Simulation summary

[r2SCAN] amorphous InGaZnO4 (a-InGaZnO4), In atom (bonded to 6 O; 3.63 Å from the defect) at an O vacancy holding one H (charge -1; as H on metal; the missing O was bonded to 1 In and 3 Ga; nearest metals Ga at 2.0 Å, Ga at 2.2 Å, Ga at 2.5 Å, In at 2.5 Å and In at 2.9 Å) (remark: such values missed their lab check, which had only other elements; a learned potential made the glass; metals trap two of the electrons, and in HSE06 such forms are almost never as stable as charge +1): ¹¹⁵In quadrupole coupling C_Q (eQV_zz/h) = 228 MHz, asymmetry parameter η of the electric field gradient tensor = 0.47